| formula | case | theory | remark | result |
|---|---|---|---|---|
| amorphous InGaZnO4 | O atom (of a hydroxyl; neighbours Zn at 1.99 Å (which has 4 O), In at 2.18 Å (6 O), Zn at 2.31 Å (5 O); H at 0.978 Å; 0.98 Å from the defect) at interstitial H (charge +1; as a hydroxyl; nearest metals Zn at 2.3 Å, In at 2.5 Å, Zn at 2.6 Å, Ga at 2.6 Å and Zn at 2.8 Å) | r²SCAN ΔSCF | a learned potential made the glass; without the cell's charged background, about 0.2 eV higher per unit of positive charge | O 1s core-level shift (CLS) from the mean O binding energy in the pristine film 1.25 eV |
| α-cristobalite SiO2(101) with 4.9 single silanols per nm² | O atom (in C2H7HfO2; bonded to C and Hf; accepting an H bond from O; one of 2 alike) of the adsorbed product of the step O-Hf(OMe)3* → O-HfH(OMe)2* + H2C=O (earlier: Hf(OMe)4 monomer binds at O-H and loses OMe as MeOH), coverage 0.61 per nm² | HSE06 ΔSCF on r²SCAN+rVV10 geometries | not checked against measurements; the product may have lower forms | O 1s core-level shift with respect to O bound to C and Hf in gaseous hafnium tetramethoxide 0.24 eV |